Computed values

Crystal  Theory  Remark  Migration energy barrier in the [11̄0] direction [eV]  Migration energy barrier in the [112̄] direction [eV]  Lowest activation energy for migration along the boundary minus that in the bulk [eV]  Migration barrier in the easiest direction minus the bulk's, plus the segregation energy [eV]
diffusion of the interstitial N along the Σ3 (111)[1-10] symmetric tilt grain boundary in CsCl-type RuAl  DFT (PBEsol)  not checked against measurements  1.04  1.04  -0.76  -0.56